Calculated properties

CsNpO₂(CO₃) in #194
functional: r²SCAN+U
mean Bader basin volume V_Bader of Cs: 35.7 Å³
mean Bader basin volume V_Bader of Np: 15.9 Å³
mean Bader basin volume V_Bader of C: 3.5 Å³
mean Bader basin volume V_Bader of O: 16.3 Å³

K3Mo2O6F3 in P63/mmc
functional: r2SCAN
mean Bader basin volume V_Bader of K: 19.7 Å³
mean Bader basin volume V_Bader of Mo: 9.3 Å³
mean Bader basin volume V_Bader of O: 16.4 Å³
mean Bader basin volume V_Bader of F: 15.4 Å³

C₁₃H₁₃N₃O₂S in #2
functional: r²SCAN+rVV10
mean Bader basin volume V_Bader of C: 9.1 Å³
mean Bader basin volume V_Bader of H: 6.2 Å³
mean Bader basin volume V_Bader of O: 14.9 Å³
mean Bader basin volume V_Bader of N: 16.1 Å³
mean Bader basin volume V_Bader of S: 25.7 Å³

PbIBr₂ in #12
functional: r²SCAN+rVV10
mean Bader basin volume V_Bader of Pb: 25.0 Å³
mean Bader basin volume V_Bader of I: 45.5 Å³
mean Bader basin volume V_Bader of Br: 37.9 Å³

SrCoZr₂N₄ in #63
functional: r2SCAN
mean Bader basin volume V_Bader of Sr: 16.0 Å³
mean Bader basin volume V_Bader of Co: 9.5 Å³
mean Bader basin volume V_Bader of Zr: 11.0 Å³
mean Bader basin volume V_Bader of N: 14.1 Å³

ThOsH₆ in #166
functional: r2SCAN
mean Bader basin volume V_Bader of Th: 19.6 Å³
mean Bader basin volume V_Bader of Os: 17.6 Å³
mean Bader basin volume V_Bader of H: 5.4 Å³

ScHf₂Co₂ in #127
functional: r2SCAN
mean Bader basin volume V_Bader of Sc: 13.0 Å³
mean Bader basin volume V_Bader of Hf: 16.3 Å³
mean Bader basin volume V_Bader of Co: 20.4 Å³

antiperovskite Sc₃InB
functional: r2SCAN
mean Bader basin volume V_Bader of Sc: 12.6 Å³
mean Bader basin volume V_Bader of In: 42.6 Å³
mean Bader basin volume V_Bader of B: 22.2 Å³